Calculated properties

ZnVO3 [Cmcm], (010) surface, 20.3 Å film by BEEF-vdW -> magnetization M 0.20 Bohr magnetons per atom
CuCo3 [P4/mmm, no. 123], (110) surface plane, 5.2 Å film by PBEsol -> magnetization M 1.31 Bohr magnetons per atom
tolbachite (cupric chloride), nanosheet, 1 layer by rev-vdW-DF2 -> magnetization M 0.32 Bohr magnetons per atom
AlMn3V2 [P4/mmm, no. 123] by PBEsol -> magnetization M 0.28 Bohr magnetons per atom
CrZrHf2N4 [Pmmm, no. 47] by PBEsol -> magnetization M 0.30 Bohr magnetons per atom
NaMnSi2O6 [C2/c], (110) surface, 12.6 Å film by HISS -> magnetization M 0.40 Bohr magnetons per atom
CuO2Br [R-3m, no. 166], (11-20) surface plane, 6.3 Å film by HSE06 -> magnetization M 0.25 Bohr magnetons per atom
KIrF6 [R-3m], (11-20) surface, 11.4 Å film by HSE06 -> magnetization M 0.25 Bohr magnetons per atom
PtNiO3 [R-3, no. 148] by HISS (remark: not the ground state) -> magnetization M 0.40 Bohr magnetons per atom
Ni6Pd2Fe [C2/m, no. 12] by vdW-DF-cx -> magnetization M 0.82 Bohr magnetons per atom
Mg2Cr2O7 [C2/m], (110) surface, 4.9 Å film by HSE06 -> magnetization M 0.18 Bohr magnetons per atom
MoCs2OF5 [I4mm, no. 107] by PBEsol -> magnetization M 0.11 Bohr magnetons per atom
NpCs2Br6 [Fm-3m, no. 225], (111) surface plane, 6.3 Å film by PBEsol -> magnetization M 0.33 Bohr magnetons per atom
Sn2NiF6 [P-3], sheet, 1 layer by HISS -> magnetization M 0.22 Bohr magnetons per atom
copper chromium disulfide [R3m, no. 160], (11-20) surface plane, 6.9 Å film by AM05 -> magnetization M 0.75 Bohr magnetons per atom
AlCo2Mn, (110) surface slab, about 10 Å thick, with Zn for the outermost Al by r2SCAN -> magnetization M 1.36 Bohr magnetons per atom
NiRh3 [Pmmm, no. 47], (110) surface plane, 6.5 Å film by LDA (remark: doubtful: the smearing may have much effect on the result) -> magnetization M 0.01 Bohr magnetons per atom
MnCaCsCl6 [C2, no. 5], (100) surface plane, 3.5 Å film by r²SCAN+rVV10 -> magnetization M 0.44 Bohr magnetons per atom
Ni4PdFe [C2/m, no. 12] by PBEsol -> magnetization M 0.93 Bohr magnetons per atom
CoRuSi2 [P21, no. 4] by LDA -> magnetization M 0.00 Bohr magnetons per atom
Pd3Fe [I4/mmm, no. 139], (100) surface plane, 5.8 Å film by r2SCAN -> magnetization M 1.14 Bohr magnetons per atom
UPAs [P4/nmm, no. 129], (100) surface plane, 5.7 Å film by PBEsol -> magnetization M 0.44 Bohr magnetons per atom
Ru2GdB2 [Fddd, no. 70] by PBEsol+U+SOC -> magnetization M 1.40 Bohr magnetons per atom
NiPt2Co [P4/mmm, no. 123] by MVS -> magnetization M 0.96 Bohr magnetons per atom
TiVO4 [Imm2], (010) surface, 3.8 Å film by LDA+U (remark: doubtful) -> magnetization M 0.17 Bohr magnetons per atom
Mn2CoO6 [P-31m] by HSE03 (remark: doubtful) -> magnetization M 0.56 Bohr magnetons per atom
Fe8Si [I4/mmm, no. 139] by PBEsol (remark: doubtful) -> magnetization M 0.17 Bohr magnetons per atom
Cu5AgNi [R3m, no. 160], (11-20) surface plane, 6.5 Å film by r²SCAN+rVV10 -> magnetization M 0.09 Bohr magnetons per atom
Sn2VO6 [C2/m, no. 12] by LDA -> magnetization M 0.11 Bohr magnetons per atom
PrAsTe [Pnma] by MGGAC -> magnetization M 0.67 Bohr magnetons per atom
FeRuP2 [Pmc21, no. 26] by PBEsol -> magnetization M 0.03 Bohr magnetons per atom
NiPtF2 [R-3m, no. 166], (11-20) surface plane, 7.0 Å film by PBEsol+SOC (remark: doubtful: a missing or small moment may come from starting with too little spin, or none) -> magnetization M 0.49 Bohr magnetons per atom